SevenNet-l3i5 (machine-learned potential) gives a Ti-on-Zr substitution in MgZr2As2 in P4/mbm, #127 (1 out of 12) a substitution energy E_sub of 0.4 eV.
HSE06 predicts that a (11-20) film of SrMgZn2Ge2 (about 9 Å thick (on the ordered crystal's own axes), with Cd for the outermost Zn) has a WF of 3.4 eV.
r²SCAN predicts that Nb3MoN4 in Amm2, #38 has an average DOS within approximately ±0.4 eV of the Fermi level of 0.290 states/eV per atom.
r²SCAN+SOC gives a neutral Zr-site vacancy (8-fold site) in Zr5Sn3N in P63/mcm, #193 (36-site supercell) an average DOS within approximately ±0.4 eV of the Fermi level of 0.545 states/eV per atom.
HSE06 gives the (100) facet of ZrVAg in P4/nmm, #129 (10.7 Å thick) a calculated VBM–CBM gap of 0.0 eV.
OFR2 predicts that MoIr3 in P63/mmc, #194 has a formation enthalpy of -0.3 eV/atom.
HSE06 predicts that a neutral C interstitial in La3Cu4P4 in Immm, #71 (33-site supercell) has an average DOS within approximately ±0.4 eV of the Fermi level of 0.238 states/eV per atom.
HSE06 predicts that a F-on-O substitution (site 6 of 7) in PbZr3O7 in P21/m, #11 (1 out of 28) has a calculated largest energy gap near the Fermi level of 2.721 eV, a calculated energy separation between the highest filled and lowest empty states of 1.090 eV, a total spin magnetic moment of the cell of 1 Bohr magnetons and a largest atomic spin magnetic moment of 0.102 Bohr magnetons.
TM predicts that an Au-on-Ti substitution in geikielite (MgTiO3) (1 out of 14) has a calculated largest energy gap near the Fermi level of 1.868 eV and a calculated energy separation between the highest filled and lowest empty states of 0.000 eV. Experimentally, undoped MgTiO3 (geikielite, R-3) has a band gap of 3.7 eV.
r²SCAN+rVV10 predicts that the (001) facet of La3GeS2 in Immm, #71 (12.5 Å thick) has a γ_surf of 1.0 J/m2.
r²SCAN predicts that a Ta-on-Hf substitution in HfIrCu4 in F-43m, #216 (1 out of 4) has a unit-cell parameter a of 6.770 Å, a mean dopant–neighbour distance over the 16 closest atoms of 2.816 Å and a relative change in mean atomic volume of -0.980 %.
r²SCAN+D3(BJ)-ATM gives the (001) facet of Ba2In2O5 in C2/m, #12 (5.9 Å thick) a VBM depth below vacuum of 5.1 eV.
HSE06 gives a neutral Bi-site vacancy in LaBiTe in Pnma, #62 (24-site supercell) a calculated largest energy gap near the Fermi level of 0.338 eV and a calculated energy separation between the highest filled and lowest empty states of 0.000 eV.
HISS predicts that the (110) facet of Ta5Fe in P4/mmm, #123 (6.7 Å thick) has an average DOS within approximately ±0.2 eV of the Fermi level of 0.490 states/eV per atom, a near-EF spin polarization of -24.77 % and a largest atomic spin magnetic moment of 2.776 Bohr magnetons.
BEEF-vdW gives a neutral S-site vacancy (next to 4 Cd) in Cd5ZnS2Te4 in P1, #1 (pure-element reservoirs, 24-atom supercell) (remark: doubtful: it includes the strain energy of another functional's geometry) a defect formation energy of 2.2 eV.
mBEEF predicts that CsIF in I4/mmm, #139 has a calculated minimum direct energy gap of 2.682 eV.